Simulation summary

Formula  Space group  Case  Method  Remark  Result
monoclinic PdPb₂Cl₆  P2₁/c, No. 14  (0 0 1) facet, 4.0 Å film  rev-vdW-DF2  -  electron affinity 4.99 eV
orthorhombic Zn₃CuSr  Cmcm, No. 63  (1 0 0) facet, 6.0 Å film  HSEsol  -  density of states within about 0.2 eV of the Fermi level 0.392 states/eV per atom
rhombohedral NiSc₄CaO₈  R3m, No. 160  neutral nickel vacancy defect, 56-atom cell  r2SCAN+rVV10  -  net spin moment of the cell 4 μB; largest spin moment on one atom 1.660 μB
Rb2PdH4  I4/mmm  (100) surface, 9.0 Å film  SOGGA  -  ionization potential 4.51 eV
monoclinic KNO₂ (potassium nitrite)  P2₁/c, No. 14  (0 1 0) facet, 9.5 Å film  PBEsol  -  ionization potential 5.15 eV
monoclinic Ag₂ThBa₂Se₅  C2/m, No. 12  -  PBEsol  -  electron effective mass 0.46 m_e
Ta11CdSe24  P31m  -  rVV10  -  lattice constant a 6.122 Å; lattice constant c 25.76 Å
rhombohedral HgRh₃La₂  R3̄m, No. 166  -  r2SCAN  -  volume 20.1 Å³/atom
monoclinic VP₄ (vanadium tetraphosphide)  C2/m, No. 12  (0 0 1) facet, 4.9 Å film  PBEsol+DMFT  -  largest lasting moment of a d shell in the paramagnet 0.325 μB; largest instantaneous moment of a d shell 1.870 μB; mass enhancement of the quasiparticles 1.143
Sr2MgBi2  Cmc21  (110) surface, 14.1 Å film  optPBE-vdW  doubtful: it includes the strain energy of another functional's geometry  surface energy 0.78 J/m2
orthorhombic IrV₅  Cmmm, No. 65  (1 0 0) facet, 6.4 Å film  r2SCAN+rVV10  -  work function 4.99 eV
hexagonal Zn₂Cu₇  P6̄2m, No. 189  (101̄0) facet, 12.0 Å film  r2SCAN  -  work function 4.73 eV